Computed values

Crystal & Symmetry & System & Method & Remark & Result \\
\hline
YPtPdIn & P6₃mc, No. 186 & Sr dopant on an Y site (Sr_{Y}), 1 in 8 & GGA-PBEsol & - & density of states within about 0.4 eV of the Fermi level 0.520 states/eV per atom \\
Cs₂SnBrI₃ & Immm, No. 71 & - & r²SCAN & - & mean electron mass 0.16 m_e \\
Hf₃Co₂Ge₃ & Cmcm, No. 63 & - & SevenNet-0 (machine-learned potential) & - & energy of formation -0.69 eV/atom \\
Ti₅O₂ & C2/c, No. 15 & (001) surface, 13.4 Å film & LDA & - & density of states within about 0.2 eV of the Fermi level 0.783 states/eV per atom \\
PbS₂ & Pnnm, No. 58 & - & GGA-PBEsol & - & energy of formation -0.28 eV/atom \\
wakefieldite (YVO₄) & - & Pb dopant on a vanadium site (Pb_{V}), 1 in 6 & r²SCAN & - & lattice constant a 7.165 Å; lattice constant c 6.433 Å; mean distance from the doped site to its 4 nearest neighbours 2.010 Å; change in volume per atom 3.420 % \\
NbSn₃S₈ & - & neutral Sn vacancy (V_{Sn}) (site 2 of 2) in a sheet, 36-atom cell, from the pure elements & MACE-MPA-0 (machine-learned potential) & - & defect formation energy 4.67 eV \\
CsRb₂Cr₃Se₆ & Cm, No. 8 & - & HSE06 & - & calculated band gap 1.67 eV \\
Zr5S2 & C2/c & (001) surface, 12.7 Å film & r²SCAN & - & surface energy 1.68 J/m2 \\
BaGa₂Si₂ & Cmcm, No. 63 & (100) surface, 4.3 Å film & LDA & doubtful & density of states within about 0.2 eV of the Fermi level 0.575 states/eV per atom \\
HfZr₂N & R-3m, No. 166 & F dopant on a N site (F_{N}), 1 in 7 & r²SCAN & - & substitution energy -0.01 eV \\
Rh₄Co & R-3m, No. 166 & (10-11) surface, 6.9 Å film & BEEF-vdW & doubtful: it includes the strain energy of another functional's geometry & surface energy 2.30 J/m2 \\
UIr₂Ge₂ & P4/nmm, No. 129 & - & r²SCAN & not the ground state & density of states within about 0.2 eV of the Fermi level 0.818 states/eV per atom; spin polarisation near the Fermi level 53.65 %; largest spin moment on one atom 2.330 μB \\
Sr4Te3S & Pm-3m & - & GGA-PBEsol & - & bulk modulus 38 GPa \\
PbSi₂C₃ & P3m1, No. 156 & - & GGA-PBEsol & - & reflectance at 589 nm 30.30 %; refractive index at 589 nm 3.432; extinction coefficient at 589 nm 0.227; refractive index at 193 nm 2.552; extinction coefficient at 193 nm 2.839 \\
HfIrAl₅ & P4/mmm, No. 123 & Ti dopant on a Hf site (Ti_{Hf}), 1 in 4 & SG4 & - & substitution energy 0.18 eV \\
CaAu₃Zn₃ & P6₃/m, No. 176 & - & HSE12 & - & calculated band gap 0.00 eV \\
wolframite-type InVO4 & P2/c & Fe substituting for V, 1 in 4 & r2SCAN+rVV10 & - & net spin moment of the cell 3 μB; largest spin moment on one atom 2.298 μB \\
Y₅Rh₂Pt & Fmmm, No. 69 & neutral Pt on the Rh site (Pt_{Rh}), 32-atom cell, from the pure elements & HSE06 & doubtful: it includes the strain energy of another functional's geometry & defect formation energy -0.70 eV \\
Ru₂B₃ & P6₃/mmc, No. 194 & Se dopant on a B site (Se_{B}) (6-fold site), 1 in 24 & GGA-PBEsol & - & density of states within about 0.4 eV of the Fermi level 0.318 states/eV per atom \\
LaIr₂SnSb & P4/nmm, No. 129 & (100) surface, 4.4 Å film & rev-vdW-DF2 & doubtful: it includes the strain energy of another functional's geometry & surface energy 0.83 J/m2 \\
ordered Si₀.₅Ge₀.₁₂₅Sn₀.₃₇₅ & Pmm2, No. 25 & Co dopant on a Si site (Co_{Si}) (site 3 of 3), 1 in 16 & r2SCAN+rVV10 & - & substitution energy 1.03 eV \\
Ge₄SSe₂Te & Pm, No. 6 & - & r2SCAN+rVV10+SOC & - & mean electron mass 0.25 m_e \\
Pb3SnSSe3 & Amm2 & neutral Sn-on-S antisite, 32-atom cell, from the pure elements & HSE06 & doubtful: it includes the strain energy of another functional's geometry & defect formation energy 2.61 eV \\